Simulation summary

Within r2SCAN+rVV10, HfLi2MgS4 [No. 119] is found to have an average volume per atom of 17.3 Å³ per atom.
CaNb2O21P6(201) surface [No. 12] was studied in r²SCAN (remark: may be polar), where its specific surface energy equals 1.04 J/m².
Within r2SCAN+rVV10, Cu2MgS4Sn(001) surface [No. 121] is found to have a VBM depth below vacuum of 5.16 eV.
AgCu2SbTe4(111) surface [No. 121] was studied in r2SCAN+rVV10, where its specific surface energy equals 0.43 J/m².
AlCdSSb [No. 160] (temperature: 300, mass of: Cd, mass: 159.3) was studied in Boltzmann equation in r2SCAN+rVV10, with Cd's mass set to 159.3, where its relative coherence contribution to the lattice thermal conductivity at 300 K (BTE, r2SCAN, one element's mass changed) equals 0.57 %, its r2SCAN BTE 4ph share of heat-carrying phonon scattering at T = 300 K with mass substitution on one element equals 20.2 %, its mean free path Λ50 at which the normalized cumulative κ_lat reaches 0.5 (r²SCAN BTE, one element's mass modified, T = 300 K) equals 77.3 nm, its κL along a at 300 K (BTE, r2SCAN, one element's mass modified) equals 9.81 W/(m·K), its κL along b at 300 K (r2SCAN, phonon BTE, modified mass for one element) equals 9.81 W/(m·K) and its lattice thermal conductivity along the c axis at 300 K (BTE, r2SCAN, one element's mass modified) equals 7.60 W/(m·K).
Within r2SCAN+U, BaCuO2 [No. 63] is found to have a shear modulus of 36 GPa and a Young's modulus of 95 GPa.
gugiaite (BeCa2O7Si2) was studied in r²SCAN, where its theoretical smallest direct band-gap energy Eg,dir equals 6.06 eV.
Within r2SCAN with independent particles and HSE06's gap, Cu2GaBS4 [I-4] (gap: HSE06, wavelength: 589, thickness: 500) is found to have a spread in the absorption edge across light polarizations of 0.13 eV, an α at λ = 589 nm of 0.00 per μm, a theoretical maximum solar cell efficiency for a film 500 nm thick of 2.9 %, an independent-particle electronic dielectric constant of 6.83 and a νd of 12.7.
Within r2SCAN+rVV10, K2Se3Sn(010) surface [No. 2] is found to have a specific surface energy of 0.26 J/m².
Within r2SCAN, from the optical spectrum, La4N5Ta [No. 87] is found to have a plasma frequency of the conduction electrons of 3.42 eV.
Zn4Se3S [P-43m] was studied in AMSET (on r2SCAN's bands), where its photodiode electron mobility μn equals 410.8 cm² V⁻¹ s⁻¹ and its μh (photodiode) equals 37.0 cm² V⁻¹ s⁻¹.
Within r2SCAN+rVV10, Ag2K3 [No. 15] is found to have a crystal density of 3.02 g/cm^3, an energy above the lowest-energy combination of other phases of 109 meV per atom, an energy of cohesion of 1.71 eV/atom and a DOS(EF) of 0.36 per eV per atom.
Ca3La2O12Sb2Sr [No. 1] was studied in r2SCANh, where its ΔHf equals -2.93 eV/atom.
Within r²SCAN, As4BrLa5 [No. 87] is found to have a λ⟨ω²⟩ (r2SCAN, with any SOC correction) of 56 meV² and a r2SCAN logarithmically averaged phonon energy ħω_log, with the spin-orbit coupling correction if any of 14.6 meV.
O5SrTi2 [No. 62] was studied in r2SCANh, where its ΔHf equals -3.42 eV/atom.
Mg2HgTe3 [Imm2] was studied in DD-r2SCANH with spin-orbit coupling, where its theoretical Eg equals 2.20 eV.